Computed values

Calculations on a CuInP2S6-type monolayer of CuGaP2S6 in its polar form (the polar form is taken with its dipole pointing up, doped by two symmetric gates, carriers at 300 K, atoms held fixed, steps are vacuum above minus below, each extrapolated to the plane midway between the outermost atoms) with PBEsol with spin-orbit coupling (remark: not checked against measurements) yield an electrostatic potential step with 10×10¹³ holes per cm² of 464.6 mV, an electrostatic potential step with 3×10¹³ holes per cm² of 452.8 mV, an electrostatic potential step with 1×10¹³ holes per cm² of 445.7 mV, an electrostatic potential step with no carriers of 439.3 mV, an electrostatic potential step with 1×10¹³ electrons per cm² of 429.3 mV and an electrostatic potential step with 3×10¹³ electrons per cm² of 410.0 mV.